Q: What does r2SCAN meta-GGA give for Al-site Si with added H close to the a-Al₂O₃/a-InGaZnO₄ interface (0.9 Å into the amorphous Al2O3 from interface 1) (remark: one site in one model; the passivant doesn't stay bonded at the defect; binding against interstitial H probably comes from the glass's unlike sites, not an attraction; not checked against measurements)?
A: The binding energy relative to interstitial H 5.2 Å into amorphous Al₂O₃, bound positive, midgap Fermi level of amorphous InGaZnO₄ is 0.41 eV.